{"formula": "O₅Ru₂", "sg": "C2/m, no. 12", "xc": "HSE06", "computed band gap [eV]": 0.00}
{"formula": "Nb3C", "sg": "Cmcm", "xc": "vdW-DF2", "volume [Å³ per atom]": 15.4}